Calculated properties

According to r2SCAN, WGe₅C₆ in C222, #21 (external pressure of 3 GPa) has a density of states within about 0.4 eV of the Fermi energy of 0.306 states/eV per atom.

According to AM05, Sc₃Co₆CdIn₂ in C2/m, #12 has a density of states within about 0.4 eV of the Fermi energy of 0.916 states/eV per atom.

According to LDA, TaMnS₄ in P2/m, #10 has a density of states within about 0.4 eV of the Fermi energy of 0.586 states/eV per atom, a spin polarization P close to the Fermi level of -21.91 % and a largest single-site spin moment (m_max) of 2.666 Bohr magnetons.

At the r2SCAN+D3(BJ)-ATM level, Y3Zn2CdIn6 in C2/m shows a density of states within about 0.4 eV of the Fermi energy of 0.326 states/eV per atom.